DFT results

Task: estimate the DFT-HSE06 result for Al replacing Cd in cubic CdS (space group No. 216).
Answer: distance from the Al atom to its nearest neighbour, S (charge +1) 2.31 Å and displacement of the Al atom from the lattice site (charge +1) 0.01 Å

Q: What does DD-RSH-CAM give for interstitial Al in 3R-MoS2?
A: The distance from the Al atom to its nearest neighbour, S (charge +3) is 2.38 Å and the distance from the Al atom to its nearest neighbour, S (charge 0) is 2.40 Å.